| Crystal | Space group | Case | Theory | Remark | Result |
|---|---|---|---|---|---|
| WRu2Zn | Fm-3m | - | vdW-DF3-opt1 | doubtful: it includes the strain energy of another functional's geometry | formation energy from the elements -0.11 eV/atom |
| Li6Ce2BiAs3 | Cm | - | r2SCAN meta-GGA | - | calculated band-gap energy 0.00 eV |
| Ti3Rh2Cu2Al | Pmm2 | - | r2SCAN meta-GGA | - | electronic DOS in a window of about ±0.4 eV centered on the Fermi energy 0.831 states/eV per atom |
| Cd2ZnSe3 (10-10) surface | P31m | 6.3 Å film | WC | - | electron affinity (EA) 3.74 eV |
| Mg3Sc3Pd2Au (10-10) surface | P-62m | 18.7 Å film | HSE06 hybrid DFT | - | electronic DOS in a window of about ±0.2 eV centered on the Fermi energy 0.641 states/eV per atom |
| PbZr3O7 | P2_1/m | - | r2SCAN meta-GGA | - | hole effective mass mh* harmonically averaged over directions 2.240 m_e |
| Cu2Te2O5Cl2 | P-4 | - | HSE06 hybrid DFT | not the ground state; doubtful | calculated max. energy gap near EF 3.059 eV |
| La6IrSn2 | P-62m | (10-10) surface, 7.3 Å film | vdW-DF-cx | - | electronic DOS in a window of about ±0.2 eV centered on the Fermi energy 1.082 states/eV per atom |
| CuZn15 | P-6m2 | Sn at the Zn position (Sn_Zn) (site 1 of 5), 1 in 45 | r2SCAN meta-GGA | doubtful | substitutional energy 1.49 eV |
| monoclinic V6C5 (1 1 0) surface | C2/m | 4.2 Å film | r2SCAN meta-GGA | - | surface energy per unit area 3.14 J/m^2 |
| BiInSb2Se6 | Cm | - | HSE06+D3 | - | calculated band-gap energy 1.05 eV |
| AuInBi | P3m1 | neutral Au on the Bi site (Au_Bi) (next to 4 Au, 3 Bi and 3 In), 36-atom cell | r2SCAN meta-GGA | - | electronic DOS in a window of about ±0.4 eV centered on the Fermi energy 0.375 states/eV per atom |
| ordered PbS0.5Te0.5 | Pmc2_1 | - | r2SCAN meta-GGA | - | a-axis lattice constant 4.346 Å; b lattice parameter 7.278 Å; unit-cell edge length c 8.317 Å |
| In5AlAs6 | R3 | neutral As monovacancy (V_As) (site 3 of 4), 48-atom cell, from the pure elements | TM | doubtful: it includes the strain energy of another functional's geometry | formation energy 2.31 eV |
| MoCu3Se4 | P-43m | - | r2SCAN meta-GGA | - | a-axis lattice constant 5.605 Å |
| HAlSeO5 | C2/c | - | r2SCAN meta-GGA | - | bulk elastic modulus 84 GPa |